We ran HSE on the point defect Zn_In in InIrY₂ (P4/mmm) (1 in every 8 substituted) (remark: doubtful: it includes the strain energy of another functional's geometry) and found that its energy of substitution is 0.5 eV.

We ran optPBE-vdW on ScMg₁₁B₄N₁₂ (Cm) (two solute atoms near each other) (remark: doubtful: it includes the strain energy of another functional's geometry) and found that its E_int of the pair (< 0 for attraction) is -0.012 eV.

We ran r²SCAN on the point defect Sc_Zr in CoIrZr₂ (P4/mmm) (1 in every 16 substituted) (remark: not the ground state) and found that its mean density of states in a window of roughly ±0.4 eV centred on EF is 0.564 states/eV per atom, its electron spin polarization in an energy window around EF is 34.73 %, its total spin moment per cell is 12.53 μB and its largest local magnetic moment (spin contribution) is 1.690 μB.

When the (100) surface of Ti2NbZn (I4/mmm) (3.9 Å film) is calculated with GGA-PBEsol, the work function φ is 4.1 eV.